Simulation summary

- (101) surface of α-cristobalite SiO₂ with 4.9 Q³ silanols/nm², band of the C-H stretch of CH bonded to two C and Hf (10 modes per cell) at the reacting site after the step O-H* + HfCp2Cl2 → O-Hf(C5H5)2Cl* + HCl, A_cell = 1.6 nm²: rev-vdW-DF2 (remark: such values missed their lab check in r2SCAN+rVV10; the product may have lower forms) mean harmonic wavenumber weighted by IR intensity 3147 cm-1